DFT results

monoclinic Sn5CdO6 (Cm) (at a pressure of 10 GPa) was studied in r²SCAN+D3(BJ), where its cell parameter a equals 9.933 angstrom, its unit-cell edge length b equals 5.229 angstrom, its unit-cell parameter c equals 6.796 angstrom, its volumetric mass density equals 7.644 g cm⁻³, its average nearest-neighbor distance equals 2.141 angstrom and its ⟨d_NN⟩ (Cd site, 4-fold coordination) equals 2.281 angstrom.

orthorhombic PbZnPSb (Pmm2) was studied in PET-MAD-S 1.6 (machine-learned potential), where its cell volume per atom equals 28.3 Å³/atom.

C (Fd-3m) was studied in DFT-LDA, where its G_H equals 550.7 GPa, its Hill Young's modulus E_H equals 1183 GPa, its elastic modulus C11 equals 1109 GPa, its elastic modulus C12 equals 140.7 GPa and its elastic modulus C44 equals 600.1 GPa. Measurements on C (Fd-3m) find a shear modulus of 540 GPa (diamond, 298 K, polycrystalline average), a Young's modulus of 1000 GPa (diamond, type IIa), a C11 of 1076 GPa (diamond, single crystal, 293 K, ultrasonic), a C12 of 125 GPa (diamond, single crystal, 298 K, adiabatic) and a C44 of 576 GPa (diamond, single crystal, 298 K, adiabatic).

Within optB88-vdW, hexagonal HfB2 (+1.6% [0001] uniaxial strain) is found to have a density of electronic states g(E) within roughly 0.2 eV on either side of the Fermi level of 0.102 states/eV per atom, an energy difference ΔE with respect to the unstrained lattice of 2.987 meV/atom and a uniaxial stress (tension positive) of 6.020 GPa.

trigonal Bi3Ag2 (P-3m1) was studied in PBE+D3(BJ), where its incompressibility equals 62 GPa.

Within GW (G0W0 from PBE), monoclinic ordered Zr0.5Ti0.5Cl4 (P2) is found to have a theoretical electronic band gap of 5.00 eV.

A sheet of Ge2S3Se was studied in rSCAN, where its theoretical minimum direct energy gap equals 0.543 eV.

Within DFT (PBE), orthorhombic Fe13Dy4B4 (Cmmm) is found to have a cell volume per atom of 14.1 Å³/atom.

Within PET-OMAD-S (machine-learned potential), trigonal PbCdAu3 (P3m1) (-1.5% [11-20] uniaxial strain) is found to have a cell volume per atom of 21.5 Å³/atom.

Within DFT-LDA, trigonal Co8Ta3Ti (P3m1) (-0.75% [0001] uniaxial strain) is found to have a density of electronic states g(E) within roughly 0.4 eV on either side of the Fermi level of 1.376 states/eV per atom, an energy difference ΔE with respect to the unstrained lattice of 0.881 meV/atom and a uniaxial stress (tension positive) of -2.884 GPa.

Within DFT (PBEsol), tetragonal Al2GaYN4 (P-42m) (+1% [001] uniaxial strain) is found to have a mean transverse strain ε_trans of -0.392 %.

PbSi3C4 (P3m1) was studied in LAK, where its cell volume per atom equals 12.4 Å³/atom.